Calculated properties

| Compound | Symmetry | Functional | Maximum on-site magnetic moment [μB] | Saturation magnetization [T] | Modulus of the electron spin polarization P(EF) [%] | Energy gain of the FM state over the most stable alternative spin configuration [meV per magnetic atom] |
|---|---|---|---|---|---|---|
| PaCoSbAs | P4/nmm, tetragonal | PBE | 0.95 | 0.00 | 0.0 | -1 |